Task: estimate the ωB97X-D3(BJ) result for the initial complex of ScBr₃ with SiH₂I₂ on the gas-phase ligand-exchange pathway to ScBr₂I + SiH₂BrI (singlet spin state).
Answer: separation of the silicon and bromine atoms between which the reaction forms a bond 3.52 angstrom and Si-Br Mayer bond order (bond formed by the reaction) 0.06